Computed values

Y₃Li₂Ag (P4/mmm) was studied in PBEsol, where its product of resistivity and electron mean free path in the ab plane equals 12.59 10⁻¹⁶ Ω m², its product of resistivity and electron mean free path along the c direction equals 20.87 10⁻¹⁶ Ω m², its Poisson's ratio (Voigt–Reuss–Hill average) equals 0.272, its longitudinal wave velocity of the polycrystalline aggregate equals 4.017 km/s, its transverse acoustic velocity v_T in polycrystalline form equals 2.248 km/s and its θ_D^el equals 257.8 K.
Ca₂ZnPtN (P4/mmm) was studied in PBEsol, where its product of resistivity and electron mean free path in the ab plane equals 15.39 10⁻¹⁶ Ω m², its product of resistivity and electron mean free path along the c direction equals 12.81 10⁻¹⁶ Ω m², its Poisson's ratio (Voigt–Reuss–Hill average) equals 0.277, its longitudinal wave velocity of the polycrystalline aggregate equals 4.566 km/s, its transverse acoustic velocity v_T in polycrystalline form equals 2.536 km/s and its θ_D^el equals 323.0 K.
Sr₂RuGa (R3m) was studied in PBEsol, where its product of resistivity and electron mean free path in the ab plane equals 15.89 10⁻¹⁶ Ω m², its product of resistivity and electron mean free path along the c direction equals 16.39 10⁻¹⁶ Ω m², its Poisson's ratio (Voigt–Reuss–Hill average) equals 0.344, its longitudinal wave velocity of the polycrystalline aggregate equals 2.925 km/s, its transverse acoustic velocity v_T in polycrystalline form equals 1.426 km/s and its θ_D^el equals 150.7 K.
alpha-Ta (+1.2% uniaxial strain along [111]) was studied in r²SCAN+SOC, where its product of resistivity and electron mean free path in the ab plane equals 4.403 10⁻¹⁶ Ω m², its product of resistivity and electron mean free path along the c direction equals 4.367 10⁻¹⁶ Ω m², its energy difference ΔE with respect to the unstrained lattice equals 1.605 meV atom⁻¹ and its σ_uniaxial (tensile > 0) equals 2.420 GPa.
RuRh (P6̄m2) was studied in PBEsol, where its product of resistivity and electron mean free path in the ab plane equals 4.699 10⁻¹⁶ Ω m² and its product of resistivity and electron mean free path along the c direction equals 5.135 10⁻¹⁶ Ω m².
V₃Zn (P4/mmm) (on the lattice of V3Al) was studied in r2SCAN, where its product of resistivity and electron mean free path in the ab plane equals 7.875 10⁻¹⁶ Ω m² and its product of resistivity and electron mean free path along the c direction equals 13.31 10⁻¹⁶ Ω m².
MgRh₂Si (P4/mmm) was studied in r2SCAN, where its product of resistivity and electron mean free path in the ab plane equals 19.18 10⁻¹⁶ Ω m² and its product of resistivity and electron mean free path along the c direction equals 9.689 10⁻¹⁶ Ω m².
Ti₄CdAg (P4/mmm) was studied in PBEsol, where its product of resistivity and electron mean free path in the ab plane equals 18.74 10⁻¹⁶ Ω m², its product of resistivity and electron mean free path along the c direction equals 15.91 10⁻¹⁶ Ω m², its Poisson's ratio (Voigt–Reuss–Hill average) equals 0.324, its longitudinal wave velocity of the polycrystalline aggregate equals 5.059 km/s, its transverse acoustic velocity v_T in polycrystalline form equals 2.580 km/s and its θ_D^el equals 334.0 K.
Within r2SCAN, TiRuPdGa (I-4m2) (on the lattice of ZrRuPdGa) (remark: doubtful: two programs disagree under PBEsol) is found to have a product of resistivity and electron mean free path in the ab plane of 132.5 10⁻¹⁶ Ω m².
Within r2SCAN, PtZn₂In (I4̄m2) (on the lattice of PtAu2In) is found to have a product of resistivity and electron mean free path in the ab plane of 13.40 10⁻¹⁶ Ω m² and a product of resistivity and electron mean free path along the c direction of 22.88 10⁻¹⁶ Ω m².
LiAgCu (P3m1) (on the lattice of PdAgCu) was studied in r2SCAN, where its product of resistivity and electron mean free path in the ab plane equals 7.484 10⁻¹⁶ Ω m² and its product of resistivity and electron mean free path along the c direction equals 16.12 10⁻¹⁶ Ω m².
RuCu₂ (I4/mmm) was studied in PBEsol, where its product of resistivity and electron mean free path in the ab plane equals 4.808 10⁻¹⁶ Ω m² and its product of resistivity and electron mean free path along the c direction equals 16.71 10⁻¹⁶ Ω m².